Simulation summary

DFT-LDA predicts that RuWN (space group Imma) has a heat of formation of -0.11 eV atom⁻¹.
DFT (r2SCAN) gives monoclinic Ba₂TlInSb₂ (space group Cm) a heat of formation of -0.85 eV atom⁻¹.
hybrid DFT (HSE06) gives rhombohedral Sc₂ZnO₄ (space group R3m) a heat of formation of -3.04 eV atom⁻¹.
PET-OMAD-S (machine-learned potential) gives orthorhombic VNb (space group Cmmm) a heat of formation of 0.08 eV atom⁻¹.
r2SCAN+rVV10 predicts that SnPbSeTe (space group Pmn21) has a heat of formation of -0.44 eV atom⁻¹.
hybrid DFT (HSE06) predicts that Lu2Sn2O7 (space group C2/m) has a heat of formation of -2.51 eV atom⁻¹.
hybrid DFT (HSE06) predicts that tetragonal BaMg₄Pb₂Si (space group P4/mmm) has a heat of formation of -0.31 eV atom⁻¹.
PET-MAD-S 1.6 (machine-learned potential) gives orthorhombic ordered InP₀.₇₅Sb₀.₂₅ (space group Pmm2) a heat of formation of -0.31 eV atom⁻¹.
DFT-LDA predicts that trigonal Sb₃AlN₃P (space group P3m1) (remark: doubtful: it relaxed to a cell whose proportions differ from the given one's by over 8%) has a heat of formation of -0.02 eV atom⁻¹.
LAK predicts that ScCoIr2B2 (space group Cccm) (remark: doubtful: it includes the strain energy of another functional's geometry) has a heat of formation of -0.56 eV atom⁻¹.
RPA@r2SCAN predicts that cubic Zr₄O (space group Pm3̄m) has a heat of formation of -1.17 eV atom⁻¹.
vdW-DF3-opt2 gives tetragonal ordered HfTaSe₀.₇₅S₀.₂₅ (space group I4mm) a heat of formation of -0.85 eV atom⁻¹.
MACE-MPA-0 (machine-learned potential) gives monoclinic Sr₆Ir₃Zn₂Cd (space group Cm) a heat of formation of -0.26 eV atom⁻¹.
hybrid DFT (HSE06) gives trigonal YCu₃P₂ (space group P3̄m1) a heat of formation of -0.70 eV atom⁻¹.
SevenNet-0 (machine-learned potential) predicts that cubic YHfPdCu (space group F4̄3m) has a heat of formation of -0.39 eV atom⁻¹.
PET-OMat-S (machine-learned potential) gives monoclinic Ga₃GeCN₃ (space group Pm) a heat of formation of -0.26 eV atom⁻¹.